{"formula": "Ti4ZnGe7", "sg": "I-4m2", "xc": "SCAN", "density of states within about 0.4 eV of the Fermi level [states/eV per atom]": 0.374}
{"formula": "Mg3HfNi8", "sg": "Cm", "case": "neutral Ni-on-Mg antisite (Ni_Mg) (next to 3 Hf, 1 Mg and 12 Ni), 36 atoms per supercell", "xc": "BEEF-vdW", "density of states within about 0.4 eV of the Fermi level [states/eV per atom]": 0.945}
{"formula": "NbTi3O8", "sg": "Pmm2", "xc": "HSEsol", "density of states within about 0.4 eV of the Fermi level [states/eV per atom]": 0.274}
{"formula": "Mg2La3Ga9", "sg": "C2/m", "case": "neutral Mg self-interstitial (Mg_i), 28 atoms per supercell", "xc": "PBEsol", "density of states within about 0.4 eV of the Fermi level [states/eV per atom]": 0.334}
{"formula": "PdBiS", "sg": "P2_13", "case": "neutral Pd vacancy defect (Vac_Pd), 24 atoms per supercell", "xc": "rSCAN", "density of states within about 0.4 eV of the Fermi level [states/eV per atom]": 0.335}
{"formula": "PtPd3Te8", "sg": "P-3m1", "case": "In substitutional on Pd (In_Pd) (site 2 of 2), sublattice concentration 1/9", "xc": "r²SCAN+rVV10", "density of states within about 0.4 eV of the Fermi level [states/eV per atom]": 0.412}
{"formula": "NiCu2Al2", "sg": "R3m", "case": "neutral Al-on-Cu antisite (Al_Cu) (next to 3 Al, 6 Cu and 3 Ni), 35 atoms per supercell", "xc": "HSE06", "density of states within about 0.4 eV of the Fermi level [states/eV per atom]": 0.311}
{"formula": "Zr2Nb3Fe", "sg": "R-3m", "case": "Mo substituting for Fe, 1 in 4", "xc": "PBEsol", "density of states within about 0.4 eV of the Fermi level [states/eV per atom]": 0.990}
{"formula": "Sr2ZrAlO6", "sg": "Fm-3m", "case": "neutral Sr vacancy defect (Vac_Sr), 30 atoms per supercell", "xc": "HISS", "density of states within about 0.4 eV of the Fermi level [states/eV per atom]": 0.436}
{"formula": "Ca2Pd4AlGe3", "sg": "P-4m2", "case": "neutral Pd interstitial, 30-atom cell", "xc": "PBEsol", "density of states within about 0.4 eV of the Fermi level [states/eV per atom]": 0.475}
{"formula": "MgCr6P4", "sg": "P-6m2", "case": "neutral P vacancy (6-fold site), 33-atom cell", "xc": "r2SCAN", "remark": "doubtful: it relaxed to a cell whose proportions differ from the given one's by over 8%", "density of states within about 0.4 eV of the Fermi level [states/eV per atom]": 0.694, "spin polarisation near the Fermi level [%]": 18.45, "net spin moment of the cell [μB]": 37.57, "largest spin moment on one atom [μB]": 2.908}
{"formula": "La3Al2", "sg": "P4/mbm", "case": "Zr substitutional on La (Zr_La) (6-fold site), sublattice concentration 1/18", "xc": "rev-vdW-DF2", "density of states within about 0.4 eV of the Fermi level [states/eV per atom]": 1.308}